Computed values

When rhombohedral perovskite LaAlO3 (temperature: 300) is calculated with PBEsol, the maximum directional κ_lat at T = 300 K from the phonon BTE with PBEsol force constants is 8.99 W/(m K), the lattice thermal conductivity along the least conductive direction at 300 K (BTE, PBEsol) is 7.09 W/(m K), the max/min anisotropy ratio of κ_lat at 300 K from Boltzmann transport calculations using the PBEsol functional is 1.27, the PBEsol-BTE mean phonon thermal conductivity at 300 K neglecting phonon-isotope scattering is 7.73 W/(m K), the average fractional linewidth Γ/ω at T = 300 K from the phonon BTE with PBEsol force constants is 2.3 % and the fraction of lattice thermal conductivity due to wave-like tunneling at 300 K from the Boltzmann transport equation with PBEsol is 9 %.

We ran r²SCAN on B4 Cd1 Ti3 in R-3m and found that its magnetic moment per atom is 0.00 μ_B/atom.

When Ac1 Nb1 O4 in I4_1/a is calculated with r²SCAN+rVV10, the magnetic moment per atom is 0.00 μ_B/atom.

We ran a learned potential, quasi-harmonic to first order, on a structure that the potential relaxed and DFT didn't on hexagonal Laves phase MgIr2 and found that its thermal expansion coefficient along the c axis at 300 K from a machine-learned potential is 6.8 10⁻⁶/K.

When S1 Te1 in P3_221 is calculated with r²SCAN, the ion-clamped dielectric constant is 10.33.

We ran vdW-DF3-opt2 on Ti2O3F2 in Cm and found that its theoretical density is 3.30 g/cm3 and its energy relative to competing phases is 86 meV atom⁻¹.

When Ba1 Cl8 Pb3 in Pm is calculated with r²SCAN+rVV10, the theoretical density is 5.41 g/cm3, the energy relative to competing phases is 4 meV atom⁻¹ and the E_coh is 3.69 eV per atom.

We ran r²SCAN on Lu3 Mn1 Pd4 in Im-3m and found that its magnetic moment per atom is 0.00 μ_B/atom.